* Si vacancy with added H near the interface of SiO2 on the polar faces of 4H-SiC, 3.2 Å into the 4H-SiC from interface 1, the Si face, (0001), of 4H-SiC against SiO2: TASK (remark: one site in one model; the passivant doesn't stay bonded at the defect; the defect moves or rebonds away from this site; the same calculation in HSE06 missed its lab check) +3/+1 CTL referenced to the 4H-SiC VBM 0.03 eV